Calculated properties

Crystal & Case & Theory & Remark & Result \\
\hline
(110)-oriented silicon terminated with one hydrogen per topmost surface atom & reaction Si-H* + AsH3 → Si-AsH2* + H2, 1.25 nm² cell, gas at 10 Pa & transition-state theory on rev-vdW-DF2//r2SCAN+rVV10 & this method missed its lab check on sticking probabilities & log10 of the net rate per site in s⁻¹, ignoring competing reactions (150 °C) -19.3; log10 of the net rate per site in s⁻¹, ignoring competing reactions (250 °C) -15.3; log10 of the net rate per site in s⁻¹, ignoring competing reactions (350 °C) -12.5; log10 of the net rate per site in s⁻¹, ignoring competing reactions (450 °C) -10.5 \\
amorphous HfO2 with 6.7 OH per nm² & reaction O-H* + Hf(NMe2)4 → O-Hf(NMe2)3* + HNMe2 (Hf(NMe2)4 = tetrakis(dimethylamido)hafnium) at a full inhibitor layer of 1,2,4-triazole (bound by triazole + OH* → C2H2N3* + H2O; 4.2 per nm²), 1.19 nm² cell, gas at 10 Pa & transition-state theory on HSE06-D3(BJ)//r2SCAN+rVV10 & not checked against measurements; a surface atom is drawn up, over an unknown barrier; one patch of a glass that a learned potential made; with estimated vibrations & log10 of the net rate per site in s⁻¹, ignoring competing reactions (150 °C) -7.6; log10 of the net rate per site in s⁻¹, ignoring competing reactions (250 °C) -7.6; log10 of the net rate per site in s⁻¹, ignoring competing reactions (350 °C) -7.5 \\
bare (111) face of copper & reaction C6H13S* + H2O → HexSH + OH* at a full inhibitor layer of hexanethiol (bound by HexSH → C6H13S* + ½ H2; 6.1 per nm²), 1.48 nm² cell, gas at 10 Pa & transition-state theory on optB88-vdW//r2SCAN+rVV10 & r2SCAN+rVV10 missed its lab check on layers' densities and losses; a higher saddle may lie on the way & log10 of the net rate per site in s⁻¹, ignoring competing reactions (150 °C) -14.8; log10 of the net rate per site in s⁻¹, ignoring competing reactions (250 °C) -10.7; log10 of the net rate per site in s⁻¹, ignoring competing reactions (350 °C) -8.5; log10 of the net rate per site in s⁻¹, ignoring competing reactions (450 °C) -7.2 \\
a-SiO$_2$ slab with 4.1 surface OH per nm² & reaction O-H* + Mo(C6H6)2 → O-Mo(C6H6)(C6H6·H)* at a full inhibitor layer of bis(dimethylamino)dimethylsilane (bound by SiMe2(NMe2)2 + H* → SiC4H12N* + C2H7N; 2.1 per nm²), 1.45 nm² cell, gas at 10 Pa & transition-state theory on HSE06-D3(BJ)//r2SCAN+rVV10 & not checked against measurements; a structure isn't fully relaxed; one patch of a glass that a learned potential made; the product can fall back, so it assumes a further step that takes 1 s; the slab has a lower form; with estimated vibrations & log10 of the net rate per site in s⁻¹, ignoring competing reactions (150 °C) -28.9; log10 of the net rate per site in s⁻¹, ignoring competing reactions (250 °C) -26.1; log10 of the net rate per site in s⁻¹, ignoring competing reactions (350 °C) -24.1 \\
clean TiN(100) surface & reaction OctSH → C8H17S* + H* (by S-H scission, with the H going to the surface's N; OctSH = 1-octanethiol), 1.78 nm² cell, gas at 10 Pa & transition-state theory on r2SCAN+rVV10 & this method missed its lab check on sticking probabilities; the product can fall back, so it assumes a further step that takes 1 s & log10 of the net rate per site in s⁻¹, ignoring competing reactions (150 °C) 0.4; log10 of the net rate per site in s⁻¹, ignoring competing reactions (250 °C) -1.1; log10 of the net rate per site in s⁻¹, ignoring competing reactions (350 °C) -3.5; log10 of the net rate per site in s⁻¹, ignoring competing reactions (450 °C) -5.2 \\
bare (110) face of molybdenum & reaction HfCp(NMe2)3 → Hf(NMe2)3* + C5H5* (HfCp(NMe2)3 = (cyclopentadienyl)tris(dimethylamido)hafnium), 1.12 nm² cell, gas at 10 Pa & transition-state theory on r2SCAN+rVV10 & this method missed its lab check on sticking probabilities; a higher saddle may lie on the way; crowded by its periodic images; the saddle covers only part of the step; with estimated vibrations & log10 of the net rate per site in s⁻¹, ignoring competing reactions (150 °C) 3.3; log10 of the net rate per site in s⁻¹, ignoring competing reactions (250 °C) 4.0; log10 of the net rate per site in s⁻¹, ignoring competing reactions (350 °C) 4.0; log10 of the net rate per site in s⁻¹, ignoring competing reactions (450 °C) 3.8 \\
bare (111) face of platinum & reaction [C5H6O2]H* + HfCl4 → [C5H6O2]HfCl3* + HCl at a full inhibitor layer of acetylacetone (enol) (bound by Hacac → C5H7O2* + ½ H2; 2.4 per nm²), 1.67 nm² cell, gas at 10 Pa & transition-state theory on optB88-vdW//r2SCAN+rVV10 & not checked against measurements; with estimated vibrations & log10 of the net rate per site in s⁻¹, ignoring competing reactions (150 °C) 3.6; log10 of the net rate per site in s⁻¹, ignoring competing reactions (250 °C) 2.9; log10 of the net rate per site in s⁻¹, ignoring competing reactions (350 °C) 2.4 \\
bare W(110) & reaction Mo(CO)6 → Mo(CO)5* + CO* at a full inhibitor layer of ethanethiol (bound by EtSH → C2H5S* + ½ H2; 6.1 per nm²), less one molecule per cell,, 1.48 nm² cell, gas at 10 Pa & transition-state theory on r2SCAN+rVV10 & not checked against measurements; from a constrained structure, not a true saddle; other bonds change too; the inhibitors move aside, over an unknown barrier; the top may be a constrained point on the way into the layer; with estimated vibrations & log10 of the net rate per site in s⁻¹, ignoring competing reactions (150 °C) 1.3; log10 of the net rate per site in s⁻¹, ignoring competing reactions (250 °C) 1.0; log10 of the net rate per site in s⁻¹, ignoring competing reactions (350 °C) 0.8 \\
bare (0001) face of ruthenium & reaction [C5H14NSi]* + Ta(NMe2)5 → NMe2* + [C5H14NSi]Ta(NMe2)4* (Ta(NMe2)5 = pentakis(dimethylamido)tantalum) at a full inhibitor layer of (dimethylamino)trimethylsilane (bound by SiMe3(NMe2) → SiC5H14N* + ½ H2; 1.9 per nm²), 1.57 nm² cell, gas at 10 Pa & transition-state theory on optB88-vdW//r2SCAN+rVV10 & not checked against measurements; from a constrained structure, not a true saddle; the final products' energy is unknown; with estimated vibrations & log10 of the net rate per site in s⁻¹, ignoring competing reactions (150 °C) -34.7; log10 of the net rate per site in s⁻¹, ignoring competing reactions (250 °C) -29.4; log10 of the net rate per site in s⁻¹, ignoring competing reactions (350 °C) -25.7 \\
amorphous Si$_3$N$_4$ with 4.3 NH$_2$ and 4.3 NH per 100 Å² of surface & reaction [C5H7O2]* + HfCl4 → Cl* + [C5H7O2]HfCl3 at a full inhibitor layer of acetylacetone (enol) (bound by Hacac + NH2* → C5H7O2* + NH3; 3.4 per nm²), less one molecule per cell,, 1.16 nm² cell, gas at 10 Pa & transition-state theory on rev-vdW-DF2//r2SCAN+rVV10 & not checked against measurements; an unconfirmed saddle; its edge-sharing tetrahedra may be unusually reactive; one patch of a glass that a learned potential made; the separated products may be too high; the slab has a lower form; with estimated vibrations & log10 of the net rate per site in s⁻¹, ignoring competing reactions (150 °C) -11.0; log10 of the net rate per site in s⁻¹, ignoring competing reactions (250 °C) -8.1; log10 of the net rate per site in s⁻¹, ignoring competing reactions (350 °C) -7.1 \\
bare (0001) face of cobalt & reaction MoO2Cl2 → MoO2Cl* + Cl* at a full inhibitor layer of ethanol (bound by EtOH → C2H5O* + ½ H2; 5.4 per nm²), less one molecule per cell,, 1.47 nm² cell, gas at 10 Pa & transition-state theory on rev-vdW-DF2//r2SCAN+rVV10 & not checked against measurements; a higher saddle may lie on the way; the product can fall back, so it assumes a further step that takes 1 s; the reference layer relaxed to a lower form; with estimated vibrations & log10 of the net rate per site in s⁻¹, ignoring competing reactions (250 °C) -0.4; log10 of the net rate per site in s⁻¹, ignoring competing reactions (400 °C) -0.5; log10 of the net rate per site in s⁻¹, ignoring competing reactions (550 °C) -2.4 \\
hydroxylated m-ZrO$_2$(-111) with 4.5 × 10¹⁴ bridging OH/cm² & reaction O-H* + MoO2Cl2 → O-MoO2Cl* + HCl at a full inhibitor layer of acetylacetone (enol) (bound by Hacac + OH* → C5H7O2* + H2O; 3.0 per nm²), 1.33 nm² cell, gas at 10 Pa & transition-state theory on rev-vdW-DF2//r2SCAN+rVV10 & not checked against measurements; with estimated vibrations & log10 of the net rate per site in s⁻¹, ignoring competing reactions (250 °C) -7.2; log10 of the net rate per site in s⁻¹, ignoring competing reactions (400 °C) -6.0; log10 of the net rate per site in s⁻¹, ignoring competing reactions (550 °C) -5.1 \\
a-Al$_2$O$_3$ slab with 7.2 surface OH per nm² & reaction MoCl5 → MoCl4* + Cl* at a full inhibitor layer of (dimethylamino)dimethyl(octyl)silane (bound by SiMe2(nOct)(NMe2) + H* → SiC10H23* + C2H7N; 2.7 per nm²), less one molecule per cell,, 1.11 nm² cell, gas at 10 Pa & transition-state theory on HSE06-D3(BJ)//r2SCAN+rVV10 & not checked against measurements; energies may be too low, as the slab itself rearranged; from a constrained structure, not a true saddle; in the adsorbed product the ligand only bridges to the surface; one patch of a glass that a learned potential made; the product can fall back, so it assumes a further step that takes 1 s; the slab has a lower form; the top may be a constrained point on the way into the layer; with estimated vibrations & log10 of the net rate per site in s⁻¹, ignoring competing reactions (250 °C) -3.5; log10 of the net rate per site in s⁻¹, ignoring competing reactions (400 °C) -5.8; log10 of the net rate per site in s⁻¹, ignoring competing reactions (550 °C) -7.2 \\
a-TiO$_2$ slab with 4.1 surface OH per nm² & reaction [C4H10O3P]* + Ru(tmm)(CO)3 → [C4H10O3P]Ru(tmm)(CO)2* + CO (Ru(tmm)(CO)3 = tricarbonyl(trimethylenemethane)ruthenium) at a full inhibitor layer of butylphosphonic acid (bound by BuPO3H2 + OH* → PC4H10O3* + H2O; 3.4 per nm²), less one molecule per cell,, 1.46 nm² cell, gas at 10 Pa & transition-state theory on rev-vdW-DF2//r2SCAN+rVV10 & not checked against measurements; a lower path may exist; a spectator ligand has slipped on or left its metal; from a constrained structure, not a true saddle; one patch of a glass that a learned potential made; the constraint may raise the top; the reference layer relaxed to a lower form; the true top may be higher; with estimated vibrations & log10 of the net rate per site in s⁻¹, ignoring competing reactions (150 °C) -18.9; log10 of the net rate per site in s⁻¹, ignoring competing reactions (250 °C) -15.5; log10 of the net rate per site in s⁻¹, ignoring competing reactions (350 °C) -13.1 \\
a-Ta$_2$O$_5$ slab with 4.7 surface OH per nm² & reaction O-[C5H13O2Si]* + HfCl4 → O-HfCl3* + [C5H13O2Si]Cl at a full inhibitor layer of trimethoxy(propyl)silane (bound by Si(nPr)(OMe)3 + H* → SiC5H13O2* + CH4O; 1.6 per nm²), less one molecule per cell,, 1.27 nm² cell, gas at 10 Pa & transition-state theory on HSE06-D3(BJ)//r2SCAN+rVV10 & not checked against measurements; one patch of a glass that a learned potential made; the slab has a lower form; with estimated vibrations & log10 of the net rate per site in s⁻¹, ignoring competing reactions (150 °C) -17.1; log10 of the net rate per site in s⁻¹, ignoring competing reactions (250 °C) -11.3; log10 of the net rate per site in s⁻¹, ignoring competing reactions (350 °C) -7.4 \\